Compound & Space group & System & Theory & Remark & Result \\
\hline
cubic Ti$_{2}$WNi & Fm$\bar{3}$m & ε = +1.5% along [001], all other strain components zero & r2SCAN & - & DOS near E$_{F}$ (about ±0.2 eV) 0.454 states/eV per atom; ⟨v$_{F}$⟩ 3.166 10⁵ m/s; energy difference ΔE with respect to the unstrained lattice 3.010 meV atom⁻¹; applied uniaxial stress (σ > 0 for tension) 4.345 GPa \\
Nb2WZn & P4/mmm & - & HSE06 & - & DOS near E$_{F}$ (about ±0.2 eV) 0.266 states/eV per atom; ⟨v$_{F}$⟩ 4.632 10⁵ m/s; arithmetic mean of the Voigt and Reuss shear moduli 85.13 GPa; Young's modulus (Voigt–Reuss–Hill average) 222.4 GPa; C$_{11}$ 330.0 GPa; C$_{12}$ 148.7 GPa \\
tetragonal IrCu$_{3}$ & I4/mmm & - & SOGGA & - & DOS near E$_{F}$ (about ±0.2 eV) 0.798 states/eV per atom; ⟨v$_{F}$⟩ 2.397 10⁵ m/s; Drude ħω_p (rms average over x, y and z) 3.469 eV; Drude plasma frequency for light polarized in the basal plane 3.834 eV; Drude ħω_p (c-axis component) 2.588 eV; mean ρ$_{0}$ × λ over crystal directions 12.37 10⁻¹⁶ Ω m² \\
tetragonal Y$_{3}$Au$_{2}$In & P4/mmm & +2% (100) biaxial strain, out-of-plane dimension fixed & PBEsol & - & DOS near E$_{F}$ (about ±0.2 eV) 0.673 states/eV per atom; energy difference ΔE with respect to the unstrained lattice 9.996 meV atom⁻¹; mean in-plane stress σ$_{∥}$ (positive = tensile) 3.277 GPa \\
Al2LaInSi & I4mm & - & r2SCAN & - & DOS near E$_{F}$ (about ±0.2 eV) 0.393 states/eV per atom; Drude ħω_p (rms average over x, y and z) 4.584 eV; Drude plasma frequency for light polarized in the basal plane 4.493 eV; Drude ħω_p (c-axis component) 4.761 eV; mean ρ$_{0}$ × λ over crystal directions 16.55 10⁻¹⁶ Ω m²; ρλ perpendicular to the c-axis 17.08 10⁻¹⁶ Ω m² \\
CaMn2As2 & P-3m1 & +2% biaxial strain in the (0001) plane & TM & not the ground state & DOS near E$_{F}$ (about ±0.2 eV) 0.722 states/eV per atom; near-E$_{F}$ spin polarization -21.13 %; highest spin moment of any atom 2.795 Bohr magnetons \\
orthorhombic TiNb$_{2}$Co & Imm2 & keeping the TiMo$_{2}$Co lattice & optB88-vdW & doubtful: the cells may be in different spin or electronic states, so their differences needn't come from the stated change & DOS near E$_{F}$ (about ±0.2 eV) 1.167 states/eV per atom \\
Heusler TiRu$_{2}$Ga & Fm$\bar{3}$m & - & LDA & - & DOS near E$_{F}$ (about ±0.2 eV) 0.861 states/eV per atom; ⟨v$_{F}$⟩ 3.439 10⁵ m/s \\
monoclinic Cu$_{2}$VTeS$_{3}$ & Cm & +1.5% (001) biaxial strain, out-of-plane dimension fixed & HSE06+D3(BJ) & - & DOS near E$_{F}$ (about ±0.2 eV) 0.348 states/eV per atom; energy difference ΔE with respect to the unstrained lattice 3.141 meV atom⁻¹; mean in-plane stress σ$_{∥}$ (positive = tensile) 1.564 GPa \\
monoclinic In$_{2}$BAlSb$_{4}$ & Pm & - & PBEsol & - & DOS near E$_{F}$ (about ±0.2 eV) 0.099 states/eV per atom \\
trigonal Co$_{3}$Ag$_{2}$Ru$_{3}$ & P3m1 & keeping the Co$_{3}$Ag$_{2}$Cu$_{3}$ lattice & LDA & doubtful & DOS near E$_{F}$ (about ±0.2 eV) 1.090 states/eV per atom; near-E$_{F}$ spin polarization -10.42 %; highest spin moment of any atom 1.322 Bohr magnetons \\
WIr & I41/amd & - & HISS & - & DOS near E$_{F}$ (about ±0.2 eV) 0.573 states/eV per atom; ⟨v$_{F}$⟩ 5.987 10⁵ m/s \\
cubic K$_{2}$TiNbO$_{6}$ & Fm$\bar{3}$m & - & LDA & - & DOS near E$_{F}$ (about ±0.2 eV) 0.447 states/eV per atom \\
tetragonal LaTi$_{2}$Ga$_{2}$ & I4/mmm & keeping the LaSc$_{2}$Ga$_{2}$ lattice & r2SCAN & - & DOS near E$_{F}$ (about ±0.2 eV) 0.909 states/eV per atom; near-E$_{F}$ spin polarization 10.73 %; highest spin moment of any atom 1.040 Bohr magnetons; Drude ħω_p (rms average over x, y and z) 3.273 eV; Drude plasma frequency for light polarized in the basal plane 2.910 eV; Drude ħω_p (c-axis component) 3.899 eV \\
tetragonal SrAu$_{2}$Al$_{2}$ & I4/mmm & - & TPSS & - & DOS near E$_{F}$ (about ±0.2 eV) 0.496 states/eV per atom \\
tetragonal MgTiGa$_{2}$ & P4/mmm & - & MS2 & - & DOS near E$_{F}$ (about ±0.2 eV) 0.360 states/eV per atom; ⟨v$_{F}$⟩ 5.540 10⁵ m/s \\